rVV10 run on AlGaTe3 [Cmc2_1] finished: electron effective mass = 0.24 m₀
AK13 run on Ag2CdZrO4 [I-4] finished: electron effective mass = 0.59 m₀
DFT (r2SCAN) run on Rb2NaAsBr2Cl4 [I4/mmm] finished: electron effective mass = 0.54 m₀
DFT (r2SCAN) run on K3RbAg2Sb2 [Pm] finished: electron effective mass = 0.39 m₀
hybrid DFT (HSE06) run on AgSc4AlSe8 [P-42m] finished: electron effective mass = 1.81 m₀
DFT (r2SCAN) run on AgCNTe [Pnnm] finished: electron effective mass = 0.51 m₀
HLE17 run on ordered Ba2Si0.5Ge0.5 [R-3m] finished: electron effective mass = 0.81 m₀
DFT (r2SCAN) run on InAl4Sb4P [Cm] finished: electron effective mass = 0.29 m₀
DFT (r2SCAN) run on NaAsS2 [C2/c] finished: electron effective mass = 0.40 m₀
DFT (LDA) run on AgCd2AlTe4 [I-42m] finished: electron effective mass = 0.07 m₀
r2SCAN+rVV10 run on Zn6S3Se2Te [P3m1] finished: electron effective mass = 0.16 m₀
DFT (r2SCAN) run on La3AgO6 [P2/m] (remark: doubtful) finished: electron effective mass = 1.59 m₀
DFT (r2SCAN) run on In2Ga2AlP5 [I-4m2] finished: electron effective mass = 0.22 m₀
DFT (r2SCAN) run on Cu2CdGeS2Te2 [Fmm2] (remark: doubtful: the gap is so narrow that the bands may be inverted) finished: electron effective mass = 0.08 m₀
DFT (r2SCAN) run on NbVO5 [P4/nmm] (remark: doubtful) finished: electron effective mass = 0.98 m₀
DFT (LDA) run on CsLiSe [P4/nmm] (remark: doubtful) finished: electron effective mass = 0.57 m₀